Computed values

transition-state theory on ωB97M-V//r²SCAN+rVV10 gives the reaction O-H* + Ru(EtCp)2 → O-Ru(EtCp)* + EtCpH (Ru(EtCp)2 = bis(ethylcyclopentadienyl)ruthenium) at a full inhibitor layer of (dimethylamino)trimethylsilane (bound by SiMe3(NMe2) + H* → SiC3H9* + C2H7N; 2.5 per nm²), less one molecule per cell, on hydroxylated α-cristobalite SiO2(101) (4.9 single silanols/nm²) (1.63 nm² slab cell, gas phase at 10 Pa) (remark: not checked against measurements; from a constrained structure, not a true saddle; the separated products may be too high; with estimated vibrations) a log10 of the net turnover frequency in s⁻¹ at 150 °C, neglecting competing reactions of -25.8, a log10 of the net turnover frequency in s⁻¹ at 250 °C, neglecting competing reactions of -21.5 and a log10 of the net turnover frequency in s⁻¹ at 350 °C, neglecting competing reactions of -18.6.
transition-state theory on r²SCAN+rVV10 gives the reaction [C6H6N]* + HfCl4 → Cl* + [C6H6N]HfCl3 at a full inhibitor layer of aniline (bound by aniline + OH* → C6H6N* + H2O; 4.2 per nm²), less one molecule per cell, on Cu2O(100) with 5.6 bridging OH per nm² (a model of copper's native oxide) (1.43 nm² cell, gas at 10 Pa) (remark: not checked against measurements; a surface atom is drawn up, over an unknown barrier; from a constrained structure, not a true saddle; the products lie above the transition state; with estimated vibrations) a log10 of the net turnover frequency in s⁻¹ at 150 °C, neglecting competing reactions of -2.5, a log10 of the net turnover frequency in s⁻¹ at 250 °C, neglecting competing reactions of 1.3 and a log10 of the net turnover frequency in s⁻¹ at 350 °C, neglecting competing reactions of 2.2.
transition-state theory on HSE06-D3(BJ)//r²SCAN+rVV10 gives the reaction [C4H10O3Si]H* + HfCp(NMe2)3 → [C4H10O3Si]Hf(C5H5)(NMe2)2* + HNMe2 (HfCp(NMe2)3 = (cyclopentadienyl)tris(dimethylamido)hafnium) at a full inhibitor layer of butyltrihydroxysilane (bound by Si(nBu)(OH)3 + NH2* → SiC4H11O3* + NH3; 3.4 per nm²) on amorphous Si3N4 with 4.3 NH2 and 4.3 NH per 100 Å² of surface (1.16 nm² slab cell, gas phase at 10 Pa) (remark: not checked against measurements; an unconfirmed saddle; its edge-sharing tetrahedra may be unusually reactive; one patch of a glass that a learned potential made; the separated products may be too high; the slab has a lower form; with estimated vibrations) a log10 of the net turnover frequency in s⁻¹ at 150 °C, neglecting competing reactions of -8.7, a log10 of the net turnover frequency in s⁻¹ at 250 °C, neglecting competing reactions of -8.2 and a log10 of the net turnover frequency in s⁻¹ at 350 °C, neglecting competing reactions of -7.9.
transition-state theory on rev-vdW-DF2//r²SCAN+rVV10 predicts that the reaction [C5H14NSi]* + Ta(NMe2)5 → NMe2* + [C5H14NSi]Ta(NMe2)4* (Ta(NMe2)5 = pentakis(dimethylamido)tantalum) at a full inhibitor layer of (dimethylamino)trimethylsilane (bound by SiMe3(NMe2) → SiC5H14N* + ½ H2; 1.9 per nm²) on Ru (0001), bare (1.57 nm² slab cell, gas phase at 10 Pa) (remark: not checked against measurements; from a constrained structure, not a true saddle; the final products' energy is unknown; with estimated vibrations) has a log10 of the net turnover frequency in s⁻¹ at 150 °C, neglecting competing reactions of -40.4, a log10 of the net turnover frequency in s⁻¹ at 250 °C, neglecting competing reactions of -34.0 and a log10 of the net turnover frequency in s⁻¹ at 350 °C, neglecting competing reactions of -29.6.
transition-state theory on optB88-vdW//r²SCAN+rVV10 predicts that the reaction Hf(NMe2)4 → C8H23HfN4* + H* (by C-H scission; Hf(NMe2)4 = tetrakis(dimethylamido)hafnium) at a full inhibitor layer of 1,3-diisopropylimidazol-2-ylidene (bound by IiPr → C9H15N2* + ½ H2; 1.3 per nm²) on W (110), bare (1.48 nm² slab cell, gas phase at 10 Pa) (remark: not checked against measurements; assumes that the H is carried off; with estimated vibrations) has a log10 of the net turnover frequency in s⁻¹ at 150 °C, neglecting competing reactions of 0.7, a log10 of the net turnover frequency in s⁻¹ at 250 °C, neglecting competing reactions of -0.7 and a log10 of the net turnover frequency in s⁻¹ at 350 °C, neglecting competing reactions of -1.6.
transition-state theory on optB88-vdW//r²SCAN+rVV10 predicts that the reaction Mo(CO)6 → Mo(CO)5* + CO* at a full inhibitor layer of butyl(dimethylamino)dimethylsilane (bound by SiMe2(nBu)(NMe2) → SiC8H20N* + ½ H2; 2.0 per nm²), less one molecule per cell, on bare Mo(110) (1.54 nm² cell, gas at 10 Pa) (remark: not checked against measurements; with estimated vibrations) has a log10 of the net turnover frequency in s⁻¹ at 150 °C, neglecting competing reactions of 4.2, a log10 of the net turnover frequency in s⁻¹ at 250 °C, neglecting competing reactions of 4.2 and a log10 of the net turnover frequency in s⁻¹ at 350 °C, neglecting competing reactions of 4.1.
transition-state theory on HSE06-D3(BJ)//r²SCAN+rVV10 predicts that the reaction O-[C4H12NSi]* + MoO2Cl2 → O-MoOCl2(O[C4H12NSi])* at a full inhibitor layer of (dimethylamino)trimethylsilane (bound by SiMe3(NMe2) → SiC4H12N* + CH3*; 0.9 per nm²) on bare amorphous Al2O3 (1.11 nm² cell, gas at 10 Pa) (remark: not checked against measurements; an unconfirmed saddle; one patch of a glass that a learned potential made; the product can fall back, so it assumes a further step that takes 1 s; with estimated vibrations) has a log10 of the net turnover frequency in s⁻¹ at 250 °C, neglecting competing reactions of -13.3, a log10 of the net turnover frequency in s⁻¹ at 400 °C, neglecting competing reactions of -10.4 and a log10 of the net turnover frequency in s⁻¹ at 550 °C, neglecting competing reactions of -9.7.
transition-state theory on r²SCAN+rVV10 gives the reaction [C4H9S]* + Hf(NMe2)4 → NMe2* + [C4H9S]Hf(NMe2)3 (Hf(NMe2)4 = tetrakis(dimethylamido)hafnium) at a full inhibitor layer of butanethiol (bound by BuSH + OH* → C4H9S* + H2O; 5.2 per nm²) on amorphous InGaZnO4 surface with an OH density of 6.9 nm⁻² (1.16 nm² slab cell, gas phase at 10 Pa) (remark: not checked against measurements; a higher saddle may lie on the way; from a constrained structure, not a true saddle; one patch of a glass that a learned potential made; the separated products may be too high; the slab has a lower form; with estimated vibrations) a log10 of the net turnover frequency in s⁻¹ at 150 °C, neglecting competing reactions of -25.1, a log10 of the net turnover frequency in s⁻¹ at 250 °C, neglecting competing reactions of -21.4 and a log10 of the net turnover frequency in s⁻¹ at 350 °C, neglecting competing reactions of -18.9.
transition-state theory on r²SCAN+rVV10 predicts that the reaction [C2H3O2]* + Ru(EtCp)(dmpd) → dmpd* + [C2H3O2]Ru(EtCp)* (Ru(EtCp)(dmpd) = (2,4-dimethylpentadienyl)(ethylcyclopentadienyl)ruthenium) at a full inhibitor layer of acetic acid (bound by AcOH → C2H3O2* + ½ H2; 5.6 per nm²), less one molecule per cell, on TiN(100) (clean surface) (1.78 nm² slab cell, gas phase at 10 Pa) (remark: not checked against measurements; from a constrained structure, not a true saddle; the final products' energy is unknown; with estimated vibrations) has a log10 of the net turnover frequency in s⁻¹ at 150 °C, neglecting competing reactions of -40.7, a log10 of the net turnover frequency in s⁻¹ at 250 °C, neglecting competing reactions of -33.2 and a log10 of the net turnover frequency in s⁻¹ at 350 °C, neglecting competing reactions of -28.1.
transition-state theory on ωB97M-V//r²SCAN+rVV10 gives the reaction Hf(NMe2)4 → Hf(NMe2)3* + NMe2* (with further changes of bonds; Hf(NMe2)4 = tetrakis(dimethylamido)hafnium) on hydroxylated monoclinic HfO2(-111), with 2.3 terminal OH and 2.3 bridging OH per nm² (1.31 nm² cell, gas at 10 Pa) (remark: r2SCAN+rVV10 missed its lab check on sticking probabilities; other bonds change too; with estimated vibrations) a log10 of the net turnover frequency in s⁻¹ at 150 °C, neglecting competing reactions of 3.2, a log10 of the net turnover frequency in s⁻¹ at 250 °C, neglecting competing reactions of 4.0, a log10 of the net turnover frequency in s⁻¹ at 350 °C, neglecting competing reactions of 4.0 and a log10 of the net turnover frequency in s⁻¹ at 450 °C, neglecting competing reactions of 4.0.
transition-state theory on rev-vdW-DF2//r²SCAN+rVV10 predicts that the reaction triazole → C2H2N3* + H* (by N-H scission; triazole = 1,2,4-triazole) on bare Cu(111) (0.88 nm² cell, gas at 10 Pa) (remark: this method missed its lab check on sticking probabilities; assumes that the H is carried off) has a log10 of the net turnover frequency in s⁻¹ at 150 °C, neglecting competing reactions of -1.2, a log10 of the net turnover frequency in s⁻¹ at 250 °C, neglecting competing reactions of -0.8, a log10 of the net turnover frequency in s⁻¹ at 350 °C, neglecting competing reactions of -0.6 and a log10 of the net turnover frequency in s⁻¹ at 450 °C, neglecting competing reactions of -0.3.
transition-state theory on HSE06-D3(BJ)//r²SCAN+rVV10 predicts that the reaction Si-H* + Mo(NMe2)4 → Si-NMe2* + MoH(NMe2)3 (Mo(NMe2)4 = tetrakis(dimethylamido)molybdenum) on Si(100)-(2×1) with H-Si-Si-H surface dimers (one H per dimer atom) (1.18 nm² slab cell, gas phase at 10 Pa) (remark: r2SCAN+rVV10 missed its lab check on sticking probabilities; an electron probably moves on adsorption; from a constrained structure, not a true saddle; with estimated vibrations) has a log10 of the net turnover frequency in s⁻¹ at 150 °C, neglecting competing reactions of -6.4, a log10 of the net turnover frequency in s⁻¹ at 250 °C, neglecting competing reactions of -5.4, a log10 of the net turnover frequency in s⁻¹ at 350 °C, neglecting competing reactions of -4.7 and a log10 of the net turnover frequency in s⁻¹ at 450 °C, neglecting competing reactions of -4.2.
transition-state theory on ωB97M-V//r²SCAN+rVV10 predicts that the reaction SiMe3(NMe2) → SiMe3* + NMe2* (with further changes of bonds; SiMe3(NMe2) = (dimethylamino)trimethylsilane) on hexagonal La2O3(0001) surface with a hydroxyl density of 10.0 OH/nm² (1.20 nm² slab cell, gas phase at 10 Pa) (remark: r2SCAN+rVV10 missed its lab check on sticking probabilities; other bonds change too; the slab has a lower form; the surface has many forms, and lower ones may exist; with estimated vibrations) has a log10 of the net turnover frequency in s⁻¹ at 150 °C, neglecting competing reactions of -7.8, a log10 of the net turnover frequency in s⁻¹ at 250 °C, neglecting competing reactions of -6.9, a log10 of the net turnover frequency in s⁻¹ at 350 °C, neglecting competing reactions of -6.3 and a log10 of the net turnover frequency in s⁻¹ at 450 °C, neglecting competing reactions of -5.9.
transition-state theory on rev-vdW-DF2//r²SCAN+rVV10 predicts that the reaction O-H* + Ru(EtCp)2 → O-Ru(EtCp)* + EtCpH (Ru(EtCp)2 = bis(ethylcyclopentadienyl)ruthenium) at a full inhibitor layer of trimethoxy(propyl)silane (bound by Si(nPr)(OMe)3 + H* → SiC5H13O2* + CH4O; 2.3 per nm²) on hydroxylated monoclinic ZrO2(-111) with 4.5 bridging OH nm⁻² (1.33 nm² slab cell, gas phase at 10 Pa) (remark: not checked against measurements; from a constrained structure, not a true saddle; the final products' energy is unknown; with estimated vibrations) has a log10 of the net turnover frequency in s⁻¹ at 150 °C, neglecting competing reactions of -53.3, a log10 of the net turnover frequency in s⁻¹ at 250 °C, neglecting competing reactions of -43.4 and a log10 of the net turnover frequency in s⁻¹ at 350 °C, neglecting competing reactions of -36.8.